At the PBE level, Cs2Ge2Cl3Br3 (Cm) (at 0.5 GPa) shows an electron effective mass m* of 0.19 mₑ. At the GFN1-xTB (tight binding) level, monoclinic B5NP4 (Cm, #8) (remark: without LO-TO splitting) shows a top zone-centre optical mode of 855 cm^-1.